Simulation summary

hexagonal Ru in P63/mmc, Ti substituting for Ru at the (10-12) coherent twin boundary by PBEsol on r2SCAN geometries (remark: not checked against measurements) => segregation energy at the smaller site in the fault plane (negative = bound) -0.199 eV, E_seg at the most stable site near the fault, negative for binding -0.412 eV
hexagonal SiC in P63mc, one As atom replacing Si at a (6,2) stacking fault (double Shockley type) on the (0001) plane, 4H polytype, Zhdanov notation read towards the Si face, charge state +1 by PBEsol on r2SCAN geometries (remark: not checked against measurements) => dopant segregation energy at the site closest to the fault plane, taken from the side of the polar fault with the lower dopant energy, negative values meaning segregation is favored 0.090 eV, dopant segregation energy at the most favorable site near the fault, taken from the side of the polar fault with the lower dopant energy, negative values meaning segregation is favored 0.027 eV